DFT results

Crystal & Symmetry & Case & Theory & Remark & Density of states within about 0.4 eV of the Fermi level [states/eV per atom] \\
\hline
Y4ScSiTe5 & C2/m & - & r2SCAN+SOC & - & 0.255 \\
Hf6Nb12Al11Hg & Amm2 & - & OFR2 & - & 0.711 \\
AuAg3 & I4/mmm & - & AM05 & doubtful & 0.270 \\
Ba2IrZn6 & P-3m1 & - & DFT-r2SCAN & - & 0.511 \\
BaAg12 & C2/m & neutral Ag interstitial, 26-atom supercell & BEEF-vdW & - & 0.286 \\
ordered Mg0.25Zn0.75Cu & P4/mmm & neutral Zn-site vacancy (site 2 of 3), 32-atom supercell & DFT-HSE06 & - & 0.223 \\
RuPt4NiGe4 & Amm2 & neutral Pt vacancy (site 2 of 2), 30-atom cell & DFT-r2SCAN & - & 0.455 \\
Ca2IrCuN & P4/mmm & neutral interstitial B atom, 30-atom supercell & SG4 & - & 0.337 \\